Relaxed structures from a DFT study of S on O's site next to a vacancy of Zn in ZnO (P63mc)

They can include metastable forms, forms that only their symmetry keeps from distorting, and reference structures, such as a clean host or a free molecule. Many lattices were held, and may come from another functional. Learned potentials proposed many of the starting structures, and made any amorphous part.

A supercell with the defect (69 O, 1 S and 69 Zn atoms, charge -1, net moment 1 μB), relaxed in HSE06:
139
Lattice="0 11.2078 -5.2115 8.0885 -8.4059 -5.2115 -8.0885 -8.4059 -5.2115" pbc="T T T"
O 0.007 -9.349 -13.655
O -0.043 -3.694 -13.577
Zn 0.021 -7.452 -13.089
Zn -1.646 -4.678 -12.999
Zn 1.618 -4.647 -13.04
Zn -3.255 -1.856 -13.013
Zn -0.014 -1.827 -12.994
Zn 3.251 -1.827 -12.994
O -1.611 -10.291 -11.059
O -3.238 -7.48 -11.068
O -0.017 -7.494 -11.057
O 3.255 -7.494 -11.057
O -4.715 0.867 -11.123
O -1.592 0.946 -11.053
O 1.619 0.938 -11.054
O 4.831 0.946 -11.054
O -0.005 -13.121 -11.024
O 1.619 -10.312 -11.043
O -1.634 -4.681 -11.026
O 1.618 -4.635 -11.027
O -3.243 -1.893 -11.041
O -0.01 -1.849 -11.021
O 3.248 -1.848 -11.021
Zn 1.619 -6.539 -10.515
Zn 1.618 -12.174 -10.406
Zn -1.627 -12.145 -10.417
Zn 0.004 -9.348 -10.435
Zn -1.614 -6.558 -10.43
Zn -3.249 -3.741 -10.407
Zn -0.011 -3.732 -10.438
Zn 3.248 -3.732 -10.438
Zn -4.88 -0.89 -10.431
Zn -1.653 -0.915 -10.437
Zn 1.619 -0.924 -10.424
Zn 4.89 -0.914 -10.437
Zn -3.262 1.867 -10.434
Zn 0.005 1.878 -10.432
Zn 3.233 1.879 -10.432
Zn 6.499 1.87 -10.434
Zn -0.139 -14.95 -10.323
O -3.242 -9.332 -8.478
O -0.003 -9.346 -8.452
O 3.24 -9.346 -8.452
O -4.862 -6.562 -8.46
O 1.618 -6.543 -8.498
O -0.01 -3.746 -8.456
O 3.247 -3.746 -8.456
O -1.635 -0.935 -8.456
O 4.872 -0.935 -8.456
O 1.618 4.67 -8.452
O -1.632 -12.13 -8.44
O 1.618 -12.139 -8.429
O -1.623 -6.545 -8.45
O 4.859 -6.544 -8.45
O -6.47 -3.758 -8.42
O -3.253 -3.756 -8.425
O 6.49 -3.755 -8.426
O -4.858 -0.944 -8.443
O 1.618 -0.933 -8.444
O -3.22 1.881 -8.446
O 0.003 1.874 -8.449
O 3.233 1.874 -8.449
O 6.457 1.881 -8.446
O -4.809 4.712 -8.365
O -1.601 4.677 -8.437
O 4.838 4.676 -8.437
O -6.47 1.908 -8.249
Zn 1.618 -4.683 -7.861
Zn -0.015 -1.875 -7.865
Zn 3.253 -1.875 -7.865
Zn -4.873 0.954 -7.878
Zn -4.876 -10.278 -7.803
Zn -1.64 -10.256 -7.814
Zn 1.619 -10.262 -7.822
Zn 4.877 -10.255 -7.814
Zn -3.235 -7.486 -7.812
Zn 0.01 -7.47 -7.848
Zn 3.227 -7.47 -7.848
Zn -4.86 -4.705 -7.799
Zn -1.621 -4.681 -7.823
Zn 4.858 -4.68 -7.824
Zn -6.47 -1.87 -7.817
Zn -3.249 -1.873 -7.827
Zn 6.487 -1.873 -7.828
Zn -1.621 0.933 -7.837
Zn 1.618 0.938 -7.834
Zn 4.858 0.933 -7.836
Zn -3.206 3.728 -7.787
Zn 0.009 3.739 -7.811
Zn 3.227 3.739 -7.811
Zn 1.618 6.545 -7.815
Zn -1.597 6.551 -7.802
O 0.027 -7.468 -5.863
O 3.209 -7.468 -5.863
O 1.618 -4.667 -5.876
O -0.022 -1.882 -5.894
O 3.258 -1.882 -5.895
O -1.614 0.926 -5.857
O 1.618 0.928 -5.854
O -0.13 9.281 -5.91
O -3.152 -7.46 -5.84
O 6.388 -7.458 -5.839
O -4.848 -4.717 -5.812
O -1.615 -4.67 -5.845
O 4.851 -4.669 -5.846
O -3.241 -1.886 -5.846
O -3.217 3.727 -5.814
O 0.009 3.726 -5.833
O 3.227 3.725 -5.833
O -1.606 6.517 -5.829
O 1.618 6.515 -5.838
S -6.471 -7.912 -5.689
Zn 1.618 -0.975 -5.321
Zn -1.56 -6.528 -5.202
Zn 1.618 -6.52 -5.218
Zn 4.796 -6.527 -5.202
Zn -3.226 -3.739 -5.205
Zn 0.007 -3.732 -5.23
Zn 3.229 -3.732 -5.231
Zn -4.856 -0.941 -5.224
Zn -1.619 -0.943 -5.231
Zn 4.856 -0.943 -5.232
Zn -3.238 1.849 -5.219
Zn -0.007 1.857 -5.234
Zn 3.242 1.856 -5.233
Zn -1.602 4.668 -5.196
Zn 1.618 4.67 -5.192
Zn 0.031 7.521 -5.22
Zn -4.712 -6.545 -5.11
O 1.619 -1.016 -3.374
O 0.008 -3.752 -3.266
O 3.229 -3.754 -3.267
O -1.61 -0.926 -3.266
O -3.22 -3.724 -3.228
O 0.009 1.844 -3.249
Zn 1.618 0.828 -2.765
Zn 0.025 -1.87 -2.593
Zn -1.618 0.92 -2.601
Zn 0.008 3.701 -2.588
